Task: estimate the PBE result for a Si atom occupying an As lattice site in In2NAs (P-4m2) (on 1 of 8 sublattice sites).
Answer: density of states within about 0.4 eV of the Fermi level 0.240 states/eV per atom